Compound & Symmetry & System & Functional & Remark & Electron effective mass [electron masses] \\
\hline
BiBr$_{3}$ & P2$_{1}$/c & - & r²SCAN+D3(BJ) & - & 0.67 \\
Na$_{4}$TeO$_{5}$ & I4 & - & SCAN & - & 0.49 \\
SrTlO$_{6}$I & P312 & - & DFT (PBEsol) & - & 0.42 \\
C$_{2}$H$_{8}$IN & C2/m & - & HSE06+D3 & - & 0.77 \\
SO$_{2}$ & Aea2 & pressurized to 1 GPa & rev-vdW-DF2 & - & 2.16 \\
RbKH2S2O6 & P1 & +3% uniaxial strain along [001] & DFT (PBEsol) & - & 1.44 \\
CaLi$_{2}$SiTe$_{4}$ & I$\bar{4}$2m & - & TASK & - & 0.33 \\
C$_{24}$H$_{22}$N$_{2}$O$_{4}$ & P$\bar{1}$ & - & non-SCC DFTB+LJ (tight binding) & - & 4.86 \\
trirutile MgTa$_{2}$O$_{6}$ & - & uniaxial strain ∥ [110]: +3%, transverse dimensions constant & DFT (PBEsol) & - & 1.55 \\
C$_{4}$H$_{6}$N$_{4}$O$_{3}$S$_{2}$ & P$\bar{1}$ & pressurized to 4 GPa & rVV10 & - & 2.36 \\
Sn2SeTe & Cm & +1% uniaxial strain along [100] & r²SCAN+rVV10 & - & 0.19 \\
Cs$_{2}$PtBi$_{2}$ & Cmcm & at the lattice parameters of Cs$_{2}$PtSb$_{2}$ & DFT (PBEsol) & doubtful: the gap is so narrow that the bands may be inverted & 0.15 \\
Ba$_{2}$Cu$_{2}$Cd$_{2}$Te$_{5}$ & P1 & 59% unlike-species pairs, P1 ordering & DFT (PBEsol) & - & 0.36 \\
CdGa$_{2}$O$_{4}$ spinel & - & pressurized to 4 GPa & HLE17 & - & 0.27 \\
Ag$_{2}$ZnSiO$_{4}$ & Pc & -1.6% biaxial strain parallel to (001) & DFT (PBEsol) & - & 0.31 \\
C$_{2}$H$_{6}$Mg & P2$_{1}$/c & - & MS1 & - & 0.45 \\
Hf$_{3}$Si$_{3}$N$_{8}$ & C2 & - & AM05 & - & 0.66 \\
SrGaBO4 & Pnma & - & DFT (PBEsol) & - & 0.42 \\
Ca$_{2}$WSeO$_{8}$ & P2/c & - & DFT (r2SCAN) & - & 1.07 \\
NaInHfF6 & P312 & - & WC & - & 0.74 \\
C20H13Br2As & P-1 & - & r²SCAN+D4 & - & 2.65 \\
MgCl$_{2}$ & - & ultrathin sheet, isotropic in-plane strain of -0.5% & DFT (r2SCAN) & - & 0.41 \\
LaNiO$_{6}$I & P312 & - & DFT (PBEsol) & - & 0.92 \\
Fr$_{2}$AsOF$_{5}$ & I4mm & pressurized to 4.5 GPa & DFT (r2SCAN) & - & 0.69 \\